With r²SCAN shifted to the HSE06 gap, we obtain for Na5Li3Ti2S8 (C2/c, #15) a RI (long-wavelength limit) of 2.12, an electronic contribution to the dielectric constant of 4.48, a n at 589 nm of 2.24, a long-wavelength Δn of 0.052, a birefringence at a wavelength of 589 nm of 0.068 and an Abbe no. of 12.
With r²SCAN, we obtain for Fe2PdPt9 (P4/mmm, #123) a plasma energy of 4.79 eV, an rms Fermi velocity ⟨v_F²⟩^(1/2) of 4.28 ×10⁵ m/s, an electrical resistivity times electron MFP of 10.3 ×10⁻¹⁶ Ω m², a minimum plasma energy ħω_p of 3.98 eV, a ħω_p (max) of 5.14 eV and an electrical resistivity times electron mean free path (ρ·λ) for transport along the best axis of 9.02 ×10⁻¹⁶ Ω m².